tetragonal GeO2(100) on α-CdP2(100)
functional: r2SCAN+rVV10
interface separation energy: 0.270 J/m2
minimum interfacial distance: 2.60 Å
interfacial dipole: 0.394 eV

cubic RbCl(110) on rhombohedral SrCN2(01-12)
functional: r2SCAN+rVV10
interface separation energy: 0.413 J/m2
minimum interfacial distance: 2.89 Å
interfacial dipole: -0.533 eV

bcc Mo(110) on monoclinic Ga2O3(100)
functional: r2SCAN+rVV10
remark: this method failed a lab check: work of separation
interface separation energy: 1.26 J/m2

Fd-3m CoCr2O4(111) on P63/mmc WSe2(0001)
functional: r2SCAN+rVV10
interface separation energy: 0.313 J/m2
minimum interfacial distance: 2.65 Å
interfacial dipole: 0.498 eV

cubic Ir(110) on trigonal La2O3(0001)
functional: r2SCAN+rVV10
remark: this method failed a lab check: work of separation
interface separation energy: 1.76 J/m2

cubic LiBr(100) on tetragonal CaMoO4(001)
functional: r2SCAN+rVV10
interface separation energy: 0.653 J/m2
minimum interfacial distance: 2.03 Å
interfacial dipole: 0.252 eV

hexagonal Tc(0001) on tetragonal ZnF2(101)
functional: r2SCAN+rVV10
remark: this method failed a lab check: work of separation
interface separation energy: 1.15 J/m2

cubic NaF(100) on zircon-type GdVO4(110)
functional: r2SCAN+rVV10
interface separation energy: 0.529 J/m2
minimum interfacial distance: 2.25 Å
interfacial dipole: -2.01 eV